tetragonal ScMo₂Al₄ (I4/mmm, No. 139) by DFT-r2SCAN → energy of formation -0.4 eV/atom
hexagonal Ti₃Hg₂Cd₃B₄ (P-6m2, No. 187) by DFT-r2SCAN → energy of formation -0.5 eV/atom
orthorhombic Na₂BN₂ (Immm, No. 71) by DFT-r2SCAN → energy of formation -0.4 eV/atom
Co6Rh (R-3) by DFT-r2SCAN → energy of formation 0.0 eV/atom